Computed values

At the r2SCAN meta-GGA level, Cd4Mg2S3Se3 [P3m1] (biaxially strained by +2% in the (0001) plane, cell otherwise fixed) shows a ΔE vs. the undeformed cell of 7.835 meV per atom and a direction-averaged in-plane stress σip (positive for tension) of 2.296 GPa. According to MACE-MPA-0 (machine-learned potential), PbCaSr2Te4 [P2/m] (ε = +1.5% along [001], all other strain components zero) has a ΔE vs. the undeformed cell of 1.608 meV per atom and a σ (uniaxial, tension positive) of 0.943 GPa. According to optB86b-vdW, In2Si2O7 [C2/m] (under uniaxial strain of +1% in the [001] direction) has a ΔE vs. the undeformed cell of 0.414 meV per atom and a σ (uniaxial, tension positive) of 1.428 GPa. At the DFT (PBEsol) level, ordered Mo0.75W0.25O3 [P1] (under biaxial strain of +3% in the (001) plane) shows a ΔE vs. the undeformed cell of 0.951 meV per atom. At the DFT (PBEsol) level, AlBP2 [P3m1] (ε = +2% along [11-20], all other strain components zero) shows a ΔE vs. the undeformed cell of 3.764 meV per atom and a σ (uniaxial, tension positive) of 3.776 GPa. According to PET-OMat-S (machine-learned potential), BiSbIn2O6 [Pmn21] (+2% uniaxial strain along [001]) has a ΔE vs. the undeformed cell of 2.261 meV per atom and a σ (uniaxial, tension positive) of 2.523 GPa. According to r2SCAN meta-GGA, ordered Ga0.25Al0.75N [P-4m2] (biaxially strained by -3.6% in the (001) plane, cell otherwise fixed) has a ΔE vs. the undeformed cell of 44.29 meV per atom and a direction-averaged in-plane stress σip (positive for tension) of -19.46 GPa. At the PET-OMat-S (machine-learned potential) level, B2NP [P-4m2] (under biaxial strain of +2.4% in the (110) plane) shows a ΔE vs. the undeformed cell of 15.35 meV per atom and a direction-averaged in-plane stress σip (positive for tension) of 11.54 GPa.